Formula; System; Functional; Shortest Al_ads–H_surf bond distance [angstrom]; Largest change in Al-C bond length on adsorption [angstrom]
AlMe3 adsorbed on Ge(110) with one H on each top Ge atom; molecular adsorbate, areal density 0.74 nm⁻²; r2SCAN+rVV10; 2.08; 0.011